Computed values

crystal & case & method & remark & result \\
\hline
amorphous gallium zinc oxide with an atomic Ga:Zn ratio of 1:1 & O atom (neighbours Zn at 1.82 Å (which has 3 O), Zn at 1.86 Å (4 O), Zn at 1.97 Å (4 O); 3.28 Å from the defect) at an O vacancy (charge 0; the missing O was bonded to 2 Ga and 2 Zn; nearest metals Ga at 1.4 Å, Ga at 1.6 Å, Zn at 2.3 Å, Zn at 2.8 Å and Zn at 2.9 Å) & LAK with a full core hole on r2SCAN geometries & such values missed their lab check; a learned potential made the glass & ΔE_onset (O K-edge XAS, relative to the same atom without the defect) -0.52 eV; defect-induced shift of the same atom's O K-edge absorption centroid 0.14 eV \\
amorphous phase of In-Ga-Zn-O with 3:2:1 cation stoichiometry & O atom (of those within 4 Å) whose 1s level changes most at an O vacancy (charge 0) & r2SCAN with half a core hole & such values missed their lab check; a learned potential made the glass; some sites may ionize in a larger cell; some sites aren't minima in HSE06; some sites include a lasting rearrangement of the glass & mean shift of the O K-edge absorption onset for the 7 sites coordinated by 2 In and 1 Ga, relative to the same atom in the defect-free structure -0.25 eV; shift of the O K-edge absorption onset relative to the same atom without the defect, mean over the 3 sites bonded to 3 In -0.61 eV; averaged shift in the absorption threshold energy of the O K edge relative to the same atom without the defect, 7 sites bonded to 1 In, 1 Ga and 1 Zn -0.21 eV; ⟨ΔE_centroid⟩ (O K-edge XAS, same atom with defect minus without, mean over 32 sites) -0.09 eV; O K-edge absorption centroid shift relative to the same atom without the defect, minimum over 32 sites -0.53 eV; O K-edge XAS center-of-mass shift relative to the same atom with no defect (top of the range over 32 sites) 0.84 eV \\
amorphous phase of In-Ga-Zn-O with 1:1:2 cation stoichiometry & O atom (neighbours Ga at 1.94 Å (which has 4 O), In at 2.10 Å (5 O), In at 2.16 Å (6 O); 1.68 Å from the defect) at an O vacancy (charge +2; the missing O was bonded to 4 In; nearest metals In at 2.3 Å, In at 2.4 Å, In at 2.4 Å, Zn at 2.8 Å and In at 3.3 Å) & LAK with a full core hole on r2SCAN geometries & such values missed their lab check; a learned potential made the glass; includes a lasting rearrangement of the glass & ΔE_onset (O K-edge XAS, relative to the same atom without the defect) -0.72 eV; defect-induced shift of the same atom's O K-edge absorption centroid -0.29 eV \\
amorphous indium gallium oxide with an atomic In:Ga ratio of 1:1 & O atom (neighbours In at 2.08 Å (which has 5 O), In at 2.10 Å (6 O), In at 2.13 Å (5 O); 2.38 Å from the defect) at an O vacancy (charge +2; the missing O was bonded to 3 In and 1 Ga; nearest metals In at 2.1 Å, Ga at 2.2 Å, In at 2.3 Å, In at 2.6 Å and Ga at 3.4 Å) & r2SCAN with half a core hole & such values missed their lab check; a learned potential made the glass & ΔE_onset (O K-edge XAS, relative to the same atom without the defect) -0.60 eV; defect-induced shift of the same atom's O K-edge absorption centroid 0.05 eV \\
amorphous phase of In-Ga-Zn-O with 1:2:1 cation stoichiometry & O atom (neighbours Ga at 1.85 Å (which has 4 O), Ga at 2.08 Å (5 O), In at 2.12 Å (5 O); 2.16 Å from the defect) at an O vacancy (charge +2; the missing O was bonded to 1 In and 3 Ga; nearest metals In at 2.0 Å, Ga at 2.3 Å, Ga at 2.3 Å, Ga at 2.6 Å and Ga at 3.4 Å) & LAK with a full core hole on r2SCAN geometries & such values missed their lab check; a learned potential made the glass; includes a lasting rearrangement of the glass & ΔE_onset (O K-edge XAS, relative to the same atom without the defect) -0.81 eV; defect-induced shift of the same atom's O K-edge absorption centroid -0.38 eV \\
amorphous phase of In-Ga-Zn-O with 2:1:3 cation stoichiometry & O atom (of a hydroxyl; neighbours Zn at 1.89 Å (which has 4 O), Zn at 2.04 Å (5 O), In at 2.30 Å (6 O); H at 0.970 Å; 0.97 Å from the defect) at interstitial H (charge +1; as a hydroxyl; nearest metals Zn at 2.3 Å, Zn at 2.4 Å, Ga at 2.5 Å, In at 2.9 Å and In at 2.9 Å) & LAK with a full core hole on r2SCAN geometries & such values missed their lab check; a learned potential made the glass & ΔE_onset (O K-edge XAS, relative to the same atom without the defect) 1.81 eV; defect-induced shift of the same atom's O K-edge absorption centroid 1.03 eV \\
amorphous phase of In-Ga-Zn-O with 2:1:2 cation stoichiometry & O atom (neighbours Ga at 1.88 Å (which has 4 O), In at 2.06 Å (5 O), In at 2.30 Å (6 O); 2.24 Å from the defect) at an O vacancy (charge +2; the missing O was bonded to 2 In and 1 Ga; nearest metals Ga at 2.0 Å, In at 2.2 Å, In at 2.5 Å, Ga at 3.3 Å and Zn at 3.6 Å) & LAK with a full core hole on r2SCAN geometries & such values missed their lab check; a learned potential made the glass; includes a lasting rearrangement of the glass & ΔE_onset (O K-edge XAS, relative to the same atom without the defect) -0.73 eV; defect-induced shift of the same atom's O K-edge absorption centroid 0.14 eV \\
amorphous indium zinc oxide with an atomic In:Zn ratio of 1:1 & O atom (of a hydroxyl; neighbours Zn at 2.03 Å (which has 4 O), In at 2.22 Å (6 O), In at 2.41 Å (5 O); H at 0.980 Å; 0.98 Å from the defect) at interstitial H (charge +1; as a hydroxyl; nearest metals In at 2.4 Å, Zn at 2.4 Å, In at 2.7 Å, Zn at 2.7 Å and In at 2.7 Å) & r2SCAN with half a core hole & such values missed their lab check; a learned potential made the glass & ΔE_onset (O K-edge XAS, relative to the same atom without the defect) 2.36 eV; defect-induced shift of the same atom's O K-edge absorption centroid 1.30 eV \\
amorphous phase of In-Ga-Zn-O with 1:1:4 cation stoichiometry & O atom (of a hydroxyl; neighbours Ga at 1.92 Å (which has 5 O), Zn at 2.00 Å (4 O), In at 2.35 Å (6 O); H at 1.008 Å; 1.01 Å from the defect) at interstitial H (charge +1; as a hydroxyl; nearest metals Zn at 2.4 Å, Ga at 2.4 Å, Zn at 2.6 Å, In at 2.7 Å and Ga at 2.8 Å) & r2SCAN with a full core hole & such values missed their lab check; a learned potential made the glass; includes a lasting rearrangement of the glass & ΔE_onset (O K-edge XAS, relative to the same atom without the defect) 1.93 eV; defect-induced shift of the same atom's O K-edge absorption centroid 0.88 eV \\
amorphous indium zinc oxide with an atomic In:Zn ratio of 1:3 & O atom (neighbours Zn at 1.92 Å (which has 4 O), Zn at 1.95 Å (3 O), Zn at 1.98 Å (4 O), Zn at 2.05 Å (4 O); 2.71 Å from the defect) at an O vacancy (charge 0; the missing O was bonded to 1 In and 3 Zn; nearest metals Zn at 1.5 Å, Zn at 1.5 Å, In at 2.1 Å, Zn at 2.5 Å and Zn at 3.0 Å) & r2SCAN with half a core hole & such values missed their lab check; a learned potential made the glass; it may ionize in a larger cell & ΔE_onset (O K-edge XAS, relative to the same atom without the defect) -0.97 eV; defect-induced shift of the same atom's O K-edge absorption centroid -0.36 eV \\
low-density a-InGaZnO4 model with ρ = 4.75 g·cm⁻³ & O atom (neighbours Zn at 1.98 Å (which has 4 O), In at 2.10 Å (4 O), Zn at 2.11 Å (4 O), In at 2.17 Å (5 O); 2.49 Å from the defect) at an O vacancy (charge +2; the missing O was bonded to 1 In, 1 Ga and 1 Zn; nearest metals Ga at 2.1 Å, In at 2.5 Å, Zn at 2.5 Å, In at 3.3 Å and Ga at 3.4 Å) & r2SCAN with half a core hole & such values missed their lab check; a learned potential made the glass & ΔE_onset (O K-edge XAS, relative to the same atom without the defect) -0.10 eV; defect-induced shift of the same atom's O K-edge absorption centroid -0.44 eV \\
amorphous indium gallium oxide with an atomic In:Ga ratio of 3:1 & O atom (of a hydroxyl; neighbours Ga at 1.97 Å (which has 5 O), In at 2.13 Å (4 O), In at 2.60 Å (6 O); H at 0.988 Å; 0.99 Å from the defect) at interstitial H (charge +1; as a hydroxyl; nearest metals Ga at 2.5 Å, In at 2.6 Å, In at 2.9 Å, In at 3.0 Å and In at 3.1 Å) & r2SCAN with half a core hole & such values missed their lab check; a learned potential made the glass & ΔE_onset (O K-edge XAS, relative to the same atom without the defect) 2.19 eV; defect-induced shift of the same atom's O K-edge absorption centroid 1.38 eV \\